compound  space group  theory  bandgap difference (lowest direct − fundamental, DD-r2SCANH) [eV]
monoclinic Ca2 O4 Si1  P21/c  DD-r2SCANH  0.00
Rb2Sn2O3  R-3m  DD-r2SCANH with spin-orbit coupling  0.00
monoclinic K2 S3 Si1  C2/m  DD-r2SCANH  0.10
cubic Cs2 F6 Ni1  Fm-3m  DD-r2SCANH with spin-orbit coupling  0.02
triclinic H2 O6 Se2 Sr1  P-1  DD-r2SCANH with spin-orbit coupling  0.09
CsY2CuO4  P-6m2  DD-r2SCANH with spin-orbit coupling  0.19
matlockite-type SrIF  -  DD-r2SCANH with spin-orbit coupling  0.00
SrCl2·2H2O  C2/c  DD-r2SCANH with spin-orbit coupling  0.00
orthorhombic Cs1 F5 Te1  Pnma  DD-r2SCANH with spin-orbit coupling  0.01
cubic Ge1 O6 Sr2 Ti1  Fm-3m  DD-r2SCANH with spin-orbit coupling  0.00
triclinic F5 Na2 Sb1  P1  DD-r2SCANH with spin-orbit coupling  0.61
tetragonal Br6 Tl2 Zr1  P4/mnc  DD-r2SCANH with spin-orbit coupling  0.12
CF-type NaAlSiO4  -  DD-r2SCANH  0.00
Ba2BiInO6  R-3  DD-r2SCANH with spin-orbit coupling  0.00
monoclinic H4 K2 Zn1  P21/m  DD-r2SCANH with spin-orbit coupling  0.14
rhombohedral Cs1 F6 Sb1  R-3  DD-r2SCANH with spin-orbit coupling  0.15
hexagonal Ca1 O9 P3 Tl1  P-6c2  DD-r2SCANH with spin-orbit coupling  0.22
tetragonal Ba1 H6 Li2 Ra1  P4/mmm  DD-r2SCANH with spin-orbit coupling  0.57
rhombohedral Bi1 Br6 Sb1  R3  DD-r2SCANH with spin-orbit coupling  0.05
cubic Mg2 O4 Si1  Fd-3m  DD-r2SCANH  0.02
tetragonal Ac1 Br1 O1  P4/nmm  DD-r2SCANH with spin-orbit coupling  0.00
orthorhombic LiBr·H2O  Cmcm  DD-r2SCANH with spin-orbit coupling  0.01
monoclinic Al1 B1 Mg2 O5  P2/m  DD-r2SCANH  0.00
LiSiBO4  C2221  DD-r2SCANH  0.17
tetragonal I1 La1 O1  P4/nmm  DD-r2SCANH with spin-orbit coupling  0.00
monoclinic Al2 Ca1 O4  P21/m  DD-r2SCANH  0.00
orthorhombic Bi2 O5 Si1  Cmc21  DD-r2SCANH with spin-orbit coupling  0.07
anhydrite (CaSO4)  -  DD-r2SCANH  0.53
NaInO2  I41/amd  DD-r2SCANH with spin-orbit coupling  0.44
alpha-Zn2V2O7  C2/c  DD-r2SCANH with spin-orbit coupling  0.11
MgWO4·H2O  C2/c  DD-r2SCANH with spin-orbit coupling  0.00
orthorhombic Br1 F3 Th1  Pnma  DD-r2SCANH with spin-orbit coupling  0.00